Computed values

According to r²SCAN+rVV10, tricarbonyl(2,3-dimethylbutadiene)ruthenium adsorbed on amorphous Al2O3 with 7.2 F per nm² (1.11 nm² cell) (remark: one patch of a glass that a learned potential made; the slab has a lower form) has a shortest distance from the molecule's O to the surface's Al of 1.98 Å and a total Bader charge of the adsorbed molecule of 0.02 e.